Simulation summary

With optB88-vdW, we obtain for the (101) facet of tetragonal Nb3Pd2 (I4/mmm, No. 139) (5.5 Å slab) an electronic DOS in a window of about ±0.2 eV centered on the Fermi energy of 1.105 states/eV per atom.

Calculations on the (100) facet of orthorhombic Y3Cu2 (Cmmm, No. 65) (6.6 Å slab) with optB88-vdW (remark: doubtful: it includes the strain energy of another functional's geometry) yield a surface energy per unit area of 1.38 J m⁻².

With GGA-PBEsol, we obtain for HfRuGa (P-62m) an E_f of -0.64 eV/atom.

With r²SCAN+D3(BJ)-ATM+SOC, we obtain for the (110) facet of tetragonal TaCu5 (P4/mmm, No. 123) (7.7 Å slab) (remark: doubtful: it includes the strain energy of another functional's geometry) a surface energy per unit area of 2.25 J m⁻².

Calculations on tetragonal WVO4 (I41md, No. 109) with r²SCAN yield a calculated VBM–CBM gap of 0.00 eV.

Calculations on a neutral C vacancy (site 2 of 5) in TiMo2Si2C5 (P3m1) (40-atom cell) with r²SCAN yield an electronic DOS in a window of about ±0.4 eV centered on the Fermi energy of 0.457 states/eV per atom.

Calculations on orthorhombic La2Zr2BiSb (Fmm2, No. 42) with vdW-DF-cx yield a mean atomic volume of 28.1 Å3/atom.

Calculations on the (100) facet of tetragonal YCoSi (P4/nmm, No. 129) (5.9 Å slab) with HSE (remark: doubtful: it includes the strain energy of another functional's geometry) yield a surface energy per unit area of 1.85 J m⁻².

Calculations on a two-dimensional structure of MnPdO4 with HSEsol yield a calculated widest DOS gap near the Fermi level E_F of 3.095 eV, a calculated electronic gap between occupied and empty levels of 3.095 eV and a largest on-site spin moment of 2.844 μB.

Calculations on cubic Ca4MgAu (F-43m, No. 216) with GGA-PBEsol yield an E_f of -0.35 eV/atom.

Calculations on an Os atom occupying a Ru lattice site in orthorhombic La3Ru (Pnma, No. 62) (sublattice concentration 1/8) with GGA-PBEsol yield a substitution energy of 0.37 eV.

Calculations on the (100) surface of FrCuO (Cmcm) (6.1 Å film) with GGA-PBEsol yield a CBM depth below vacuum of 1.37 eV.